Calculations on the 197Au Mössbauer spectrum of La2Pd4AuGe3 [P-4m2, no. 115] with DFT (r2SCAN) yield a Mössbauer quadrupole splitting of gold of 1.58 mm/s, a zz component of the Au electric-field-gradient tensor in its principal axis system of 14.9 ×10²¹ V/m² and a η of the EFG at Au of 0.00. Calculations on the 193Ir Mössbauer spectrum of Sc2RhIr [P4/mmm, no. 123] with DFT (r2SCAN) yield a Mössbauer quadrupole splitting of iridium of -0.18 mm/s, a zz component of the Ir electric-field-gradient tensor in its principal axis system of -1.17 ×10²¹ V/m² and a η of the EFG at Ir of 0.00. Calculations on the 193Ir Mössbauer spectrum of NiRh4Ir4 [I4/mmm, no. 139] with DFT (r2SCAN) yield a Mössbauer quadrupole splitting of iridium of -0.86 mm/s, a zz component of the Ir electric-field-gradient tensor in its principal axis system of -5.15 ×10²¹ V/m² and a η of the EFG at Ir of 0.70. Calculations on the 197Au Mössbauer spectrum of BaAgAuSe2 [Cmme] with r2SCAN+rVV10 yield a Mössbauer quadrupole splitting of gold of -4.09 mm/s, a zz component of the Au electric-field-gradient tensor in its principal axis system of -36.1 ×10²¹ V/m² and a η of the EFG at Au of 0.64. Calculations on the 193Ir Mössbauer spectrum of Ba3SrAm2Ir2O12 [P-4, no. 81] with DFT (r2SCAN) yield a Mössbauer quadrupole splitting of iridium of -0.63 mm/s, a zz component of the Ir electric-field-gradient tensor in its principal axis system of -3.82 ×10²¹ V/m² and a η of the EFG at Ir of 0.64. With DFT (r2SCAN), we obtain for the 197Au Mössbauer spectrum of Ag4AuZn2 [Pbam] a Mössbauer quadrupole splitting of gold of 1.12 mm/s, a zz component of the Au electric-field-gradient tensor in its principal axis system of 10.5 ×10²¹ V/m² and a η of the EFG at Au of 0.11. Calculations on the 197Au Mössbauer spectrum of Sr2AuNpS5 [Cmc2_1, no. 36] with DFT (r2SCAN) yield a Mössbauer quadrupole splitting of gold of -2.58 mm/s, a zz component of the Au electric-field-gradient tensor in its principal axis system of -22.5 ×10²¹ V/m² and a η of the EFG at Au of 0.73. With DFT (r2SCAN), we obtain for the 197Au Mössbauer spectrum of AuOCl [R-3, no. 148] a Mössbauer quadrupole splitting of gold of 0.75 mm/s, a zz component of the Au electric-field-gradient tensor in its principal axis system of 6.91 ×10²¹ V/m² and a η of the EFG at Au of 0.42. Calculations on the 197Au Mössbauer spectrum of Sc5Ni2Au [I4/mcm] with DFT (r2SCAN) yield a Mössbauer quadrupole splitting of gold of 0.70 mm/s, a zz component of the Au electric-field-gradient tensor in its principal axis system of 6.58 ×10²¹ V/m² and a η of the EFG at Au of 0.00. Calculations on the 193Ir Mössbauer spectrum of YIrPO [P4/nmm, no. 129] with DFT (r2SCAN) yield a Mössbauer quadrupole splitting of iridium of 0.60 mm/s, a zz component of the Ir electric-field-gradient tensor in its principal axis system of 3.90 ×10²¹ V/m² and a η of the EFG at Ir of 0.00. With DFT (r2SCAN), we obtain for the 197Au Mössbauer spectrum of Y2AuO2 [I4/mmm, no. 139] a Mössbauer quadrupole splitting of gold of 3.82 mm/s, a zz component of the Au electric-field-gradient tensor in its principal axis system of 36.0 ×10²¹ V/m² and a η of the EFG at Au of 0.00. With DFT (r2SCAN), we obtain for the 193Ir Mössbauer spectrum of La2IrSn [P21/m] a Mössbauer quadrupole splitting of iridium of -6.00 mm/s, a zz component of the Ir electric-field-gradient tensor in its principal axis system of -35.8 ×10²¹ V/m² and a η of the EFG at Ir of 0.73. Calculations on the 197Au Mössbauer spectrum of Ag3Au4Ga [I4/mmm, no. 139] with DFT (r2SCAN) yield a Mössbauer quadrupole splitting of gold of -0.72 mm/s, a zz component of the Au electric-field-gradient tensor in its principal axis system of -6.10 ×10²¹ V/m² and a η of the EFG at Au of 0.86. With DFT (r2SCAN), we obtain for the 197Au Mössbauer spectrum of Ca3Au2Zn3 [Cmcm] a Mössbauer quadrupole splitting of gold of 1.34 mm/s, a zz component of the Au electric-field-gradient tensor in its principal axis system of 11.7 ×10²¹ V/m² and a η of the EFG at Au of 0.72. Calculations on the 193Ir Mössbauer spectrum of Ca8IrSn2 [C2/m] with DFT (r2SCAN) yield a Mössbauer quadrupole splitting of iridium of 1.09 mm/s, a zz component of the Ir electric-field-gradient tensor in its principal axis system of 6.53 ×10²¹ V/m² and a η of the EFG at Ir of 0.72. Calculations on the 197Au Mössbauer spectrum of Mg4AuZn [I422, no. 97] with DFT (r2SCAN) yield a Mössbauer quadrupole splitting of gold of -1.07 mm/s, a zz component of the Au electric-field-gradient tensor in its principal axis system of -10.0 ×10²¹ V/m² and a η of the EFG at Au of 0.00. Calculations on the 197Au Mössbauer spectrum of EuAu3(CN)6·3H2O [P6_3/mcm, no. 193] with r2SCAN+rVV10 yield a Mössbauer quadrupole splitting of gold of -8.52 mm/s, a zz component of the Au electric-field-gradient tensor in its principal axis system of -80.2 ×10²¹ V/m² and a η of the EFG at Au of 0.11. With DFT (r2SCAN), we obtain for the 193Ir Mössbauer spectrum of Sc2IrGe2 [C2/m, no. 12] a Mössbauer quadrupole splitting of iridium of 3.41 mm/s, a zz component of the Ir electric-field-gradient tensor in its principal axis system of 21.8 ×10²¹ V/m² and a η of the EFG at Ir of 0.31. With DFT (r2SCAN), we obtain for the 193Ir Mössbauer spectrum of BiCrIrO6 [P4_2nm, no. 102] a Mössbauer quadrupole splitting of iridium of -3.68 mm/s, a zz component of the Ir electric-field-gradient tensor in its principal axis system of -21.0 ×10²¹ V/m² and a η of the EFG at Ir of 0.93. Calculations on the 193Ir Mössbauer spectrum of BaMg2IrGe [P4/mmm] with DFT (r2SCAN) yield a Mössbauer quadrupole splitting of iridium of -0.71 mm/s, a zz component of the Ir electric-field-gradient tensor in its principal axis system of -4.62 ×10²¹ V/m² and a η of the EFG at Ir of 0.00. With DFT (r2SCAN), we obtain for the 197Au Mössbauer spectrum of AuCrGeSe3 [Cmcm, no. 63] a Mössbauer quadrupole splitting of gold of -3.80 mm/s, a zz component of the Au electric-field-gradient tensor in its principal axis system of -35.8 ×10²¹ V/m² and a η of the EFG at Au of 0.12. Calculations on the 197Au Mössbauer spectrum of Y8AuGe5 [I-4, no. 82] with DFT (r2SCAN) yield a Mössbauer quadrupole splitting of gold of -4.22 mm/s, a zz component of the Au electric-field-gradient tensor in its principal axis system of -39.8 ×10²¹ V/m² and a η of the EFG at Au of 0.00. Calculations on the 193Ir Mössbauer spectrum of Ca2Rh3IrSb4 [P-4m2, no. 115] with DFT (r2SCAN) yield a Mössbauer quadrupole splitting of iridium of -0.77 mm/s, a zz component of the Ir electric-field-gradient tensor in its principal axis system of -4.96 ×10²¹ V/m² and a η of the EFG at Ir of 0.00. With r2SCAN+rVV10, we obtain for the 193Ir Mössbauer spectrum of SnIrS3 [P2_1/m, no. 11] a Mössbauer quadrupole splitting of iridium of 1.55 mm/s, a zz component of the Ir electric-field-gradient tensor in its principal axis system of 9.94 ×10²¹ V/m² and a η of the EFG at Ir of 0.29. With DFT (r2SCAN), we obtain for the 193Ir Mössbauer spectrum of SrIr2GeSi [I4mm, no. 107] a Mössbauer quadrupole splitting of iridium of -0.81 mm/s, a zz component of the Ir electric-field-gradient tensor in its principal axis system of -5.07 ×10²¹ V/m² and a η of the EFG at Ir of 0.46. With DFT (r2SCAN), we obtain for the 193Ir Mössbauer spectrum of Zr2IrPt [Amm2, no. 38] a Mössbauer quadrupole splitting of iridium of 3.45 mm/s, a zz component of the Ir electric-field-gradient tensor in its principal axis system of 21.9 ×10²¹ V/m² and a η of the EFG at Ir of 0.33. Calculations on the 197Au Mössbauer spectrum of BaAuGeTe3 [P2_1/m, no. 11] with r2SCAN+rVV10 yield a Mössbauer quadrupole splitting of gold of -1.07 mm/s, a zz component of the Au electric-field-gradient tensor in its principal axis system of -9.03 ×10²¹ V/m² and a η of the EFG at Au of 0.88. With r2SCAN+rVV10, we obtain for the 197Au Mössbauer spectrum of KAuI2 [R-3m, no. 166] a Mössbauer quadrupole splitting of gold of -4.05 mm/s, a zz component of the Au electric-field-gradient tensor in its principal axis system of -38.2 ×10²¹ V/m² and a η of the EFG at Au of 0.00. Calculations on the 197Au Mössbauer spectrum of AuSbSe [Pca2_1, no. 29] with r2SCAN+rVV10 yield a Mössbauer quadrupole splitting of gold of 2.64 mm/s, a zz component of the Au electric-field-gradient tensor in its principal axis system of 24.6 ×10²¹ V/m² and a η of the EFG at Au of 0.26. With r2SCAN+rVV10, we obtain for the 197Au Mössbauer spectrum of SrYAuTe3 [Pnma, no. 62] a Mössbauer quadrupole splitting of gold of 0.48 mm/s, a zz component of the Au electric-field-gradient tensor in its principal axis system of 4.45 ×10²¹ V/m² and a η of the EFG at Au of 0.30. Calculations on the 197Au Mössbauer spectrum of Zr4AuGa3 [Pmm2, no. 25] with DFT (r2SCAN) yield a Mössbauer quadrupole splitting of gold of -1.51 mm/s, a zz component of the Au electric-field-gradient tensor in its principal axis system of -14.1 ×10²¹ V/m² and a η of the EFG at Au of 0.23. Calculations on the 197Au Mössbauer spectrum of AuRu2O3F6 [Cm] with DFT (r2SCAN) yield a Mössbauer quadrupole splitting of gold of -0.71 mm/s, a zz component of the Au electric-field-gradient tensor in its principal axis system of -6.55 ×10²¹ V/m² and a η of the EFG at Au of 0.31.